First-principles data

| formula | symmetry | case | functional | remark | result | experiment |
|---|---|---|---|---|---|---|
| Al5GaN6 | P3m1, No. 156 | - | MACE-MPA-0+D3(BJ) (machine-learned potential) | - | single-crystal elastic constant C44 99.14 GPa; Voigt-Reuss-Hill Poisson ratio ν_VRH 0.251; Vickers hardness HV from an empirical formula 16.39 GPa; isotropic aggregate VP 9.308 km s⁻¹; transverse elastic wave velocity in the polycrystal 5.367 km s⁻¹; θD from the mean sound velocity 807.6 K | - |
| CsCl-type LiAu | Pm-3m | - | PBE+D3(BJ) | - | single-crystal elastic constant C44 47.85 GPa; Voigt-Reuss-Hill Poisson ratio ν_VRH 0.401 | - |
| AlGa2N3 | P3m1 | - | PET-OMat-S (machine-learned potential) | - | single-crystal elastic constant C44 98.67 GPa; Voigt-Reuss-Hill Poisson ratio ν_VRH 0.235; Vickers hardness HV from an empirical formula 17.04 GPa; isotropic aggregate VP 8.017 km s⁻¹; transverse elastic wave velocity in the polycrystal 4.719 km s⁻¹; θD from the mean sound velocity 692.2 K | - |
| In4TeSe2S | R3m, No. 160 | - | PET-MAD-S 1.6+D3(BJ) (machine-learned potential) | - | single-crystal elastic constant C44 10.08 GPa; Voigt-Reuss-Hill Poisson ratio ν_VRH 0.275 | - |
| ordered Hg0.5Zn0.5S | P63mc, No. 186 | in the HgZnSe2 lattice | Stillinger-Weber (force field) | - | single-crystal elastic constant C44 25.61 GPa; Voigt-Reuss-Hill Poisson ratio ν_VRH 0.273; isotropic aggregate VP 4.133 km s⁻¹; transverse elastic wave velocity in the polycrystal 2.308 km s⁻¹; θD from the mean sound velocity 260.7 K | - |
| CuBSe2 | P3m1, No. 156 | - | PET-OMAD-S (machine-learned potential) | - | single-crystal elastic constant C44 39.77 GPa; Voigt-Reuss-Hill Poisson ratio ν_VRH 0.374; isotropic aggregate VP 4.566 km s⁻¹; transverse elastic wave velocity in the polycrystal 2.049 km s⁻¹; θD from the mean sound velocity 266.9 K | - |
| PtAgCu2 | R-3m | - | PET-OMAD-S (machine-learned potential) | - | single-crystal elastic constant C44 44.64 GPa; Voigt-Reuss-Hill Poisson ratio ν_VRH 0.344; isotropic aggregate VP 4.288 km s⁻¹; transverse elastic wave velocity in the polycrystal 2.091 km s⁻¹; θD from the mean sound velocity 291.9 K | - |
| SrTiGa4 | P6/mmm, No. 191 | - | PET-OMat-S (machine-learned potential) | - | single-crystal elastic constant C44 37.37 GPa; Voigt-Reuss-Hill Poisson ratio ν_VRH 0.264; isotropic aggregate VP 4.266 km s⁻¹; transverse elastic wave velocity in the polycrystal 2.416 km s⁻¹; θD from the mean sound velocity 290.1 K | - |
| MoCo4Ni3 | P-4m2, No. 115 | - | MACE-MPA-0 (machine-learned potential) | - | single-crystal elastic constant C44 144.5 GPa; Voigt-Reuss-Hill Poisson ratio ν_VRH 0.275; isotropic aggregate VP 6.284 km s⁻¹; transverse elastic wave velocity in the polycrystal 3.501 km s⁻¹; θD from the mean sound velocity 516.3 K | - |
| Hg6SSe5 | P3m1, No. 156 | - | GGA-PBEsol | doubtful | single-crystal elastic constant C44 11.83 GPa; Voigt-Reuss-Hill Poisson ratio ν_VRH 0.384; isotropic aggregate VP 2.956 km s⁻¹; transverse elastic wave velocity in the polycrystal 1.284 km s⁻¹; θD from the mean sound velocity 141.7 K | - |
| fluorite-type cobalt disilicide | - | - | GGA-PBEsol | - | single-crystal elastic constant C44 93.10 GPa; Drude plasma energy ħω_p averaged over directions 6.469 eV; orientationally averaged ρλ figure of merit 9.189 10⁻¹⁶ Ω m²; Voigt-Reuss-Hill Poisson ratio ν_VRH 0.334; isotropic aggregate VP 7.568 km s⁻¹; transverse elastic wave velocity in the polycrystal 3.783 km s⁻¹ | C44 = 84 GPa (single crystal, 298 K, ultrasonic), plasma energy = 5.8 eV (optical) |
| PdZn3 | P-6m2, No. 187 | in the PdAg3 lattice | LDA | - | single-crystal elastic constant C44 24.75 GPa; Voigt-Reuss-Hill Poisson ratio ν_VRH 0.252; isotropic aggregate VP 3.237 km s⁻¹; transverse elastic wave velocity in the polycrystal 1.864 km s⁻¹; θD from the mean sound velocity 246.8 K | - |
| Zr3Mo2N5 | R-3m, No. 166 | - | PET-OMat-S (machine-learned potential) | - | single-crystal elastic constant C44 178.8 GPa; Voigt-Reuss-Hill Poisson ratio ν_VRH 0.355; isotropic aggregate VP 6.808 km s⁻¹; transverse elastic wave velocity in the polycrystal 3.229 km s⁻¹; θD from the mean sound velocity 482.3 K | - |
| Y6ScGaN8 | R-3m, No. 166 | - | PET-OMAD-S (machine-learned potential) | - | single-crystal elastic constant C44 92.24 GPa; Voigt-Reuss-Hill Poisson ratio ν_VRH 0.276; isotropic aggregate VP 6.983 km s⁻¹; transverse elastic wave velocity in the polycrystal 3.884 km s⁻¹; θD from the mean sound velocity 544.1 K | - |
| Ga2NP | P3m1, No. 156 | in the Al2NP lattice | PET-OMAD-S (machine-learned potential) | - | single-crystal elastic constant C44 46.84 GPa | - |
| NbBi | I41md, No. 109 | - | LAK | doubtful | single-crystal elastic constant C44 20.17 GPa; Voigt-Reuss-Hill Poisson ratio ν_VRH 0.340 | - |
| NaLiHg | P-6m2, No. 187 | in the NaAuHg lattice | SevenNet-0 (machine-learned potential) | - | single-crystal elastic constant C44 5.71 GPa; Voigt-Reuss-Hill Poisson ratio ν_VRH 0.307; isotropic aggregate VP 2.161 km s⁻¹; transverse elastic wave velocity in the polycrystal 1.140 km s⁻¹; θD from the mean sound velocity 133.0 K | - |
| HgCdSTe | P3m1, No. 156 | - | MACE-MPA-0 (machine-learned potential) | - | single-crystal elastic constant C44 11.07 GPa; Voigt-Reuss-Hill Poisson ratio ν_VRH 0.348; isotropic aggregate VP 3.003 km s⁻¹; transverse elastic wave velocity in the polycrystal 1.449 km s⁻¹; θD from the mean sound velocity 152.8 K | - |
| CdGeNSb | P3m1, No. 156 | - | PET-OMat-S (machine-learned potential) | - | single-crystal elastic constant C44 10.56 GPa; Voigt-Reuss-Hill Poisson ratio ν_VRH 0.326; isotropic aggregate VP 3.768 km s⁻¹; transverse elastic wave velocity in the polycrystal 1.917 km s⁻¹; θD from the mean sound velocity 225.2 K | - |
| Mg2SnPBr3 | P4/mmm | - | SevenNet-l3i5 (machine-learned potential) | - | single-crystal elastic constant C44 18.05 GPa | - |
| Y3InN4 | R-3m, No. 166 | - | SevenNet-0 (machine-learned potential) | - | single-crystal elastic constant C44 54.41 GPa | - |
| ordered Cd0.25Zn0.75O | R3m, No. 160 | - | GGA-PBEsol | - | single-crystal elastic constant C44 17.67 GPa; Voigt-Reuss-Hill Poisson ratio ν_VRH 0.401; isotropic aggregate VP 5.257 km s⁻¹; transverse elastic wave velocity in the polycrystal 2.136 km s⁻¹; θD from the mean sound velocity 307.6 K | - |
| CdCu3O4 | P3m1 | - | PET-OMat-S (machine-learned potential) | - | single-crystal elastic constant C44 1.83 GPa; Voigt-Reuss-Hill Poisson ratio ν_VRH 0.465 | - |
| AgPtCu | P3m1, No. 156 | - | PET-OMat-S (machine-learned potential) | - | single-crystal elastic constant C44 38.18 GPa; Voigt-Reuss-Hill Poisson ratio ν_VRH 0.341; isotropic aggregate VP 4.061 km s⁻¹; transverse elastic wave velocity in the polycrystal 1.992 km s⁻¹; θD from the mean sound velocity 269.9 K | - |